Computed values

Formula & System & Method & Remark & ¹⁷O QCC (C_Q) [MHz] \\
\hline
amorphous indium gallium zinc oxide with an atomic ratio of In:Ga:Zn = 3:2:1 & O atom (bonded to 1 In, 1 Ga and 1 Zn; 2.33 Å from the defect) at interstitial H (charge +1; as a hydroxyl; nearest metals Zn at 2.3 Å, In at 2.4 Å, In at 2.6 Å, In at 2.7 Å and In at 3.5 Å) & HSE06 on r²SCAN geometries & such values missed their lab check; a learned potential made the glass & 5.11 \\